Computed values

low-density amorphous InGaZnO₄ (5.24 g/cm³), O atom (bonded to 2 In and 1 Ga; 2.01 Å from the defect) at interstitial H (charge +1; as a hydroxyl; nearest metals Ga at 2.4 Å, Zn at 2.4 Å, In at 3.1 Å, Ga at 3.3 Å and Ga at 3.3 Å)
functional: LAK on r2SCAN geometries
remark: such values missed their lab check; a learned potential made the glass
¹⁷O QCC (C_Q): 3.96 MHz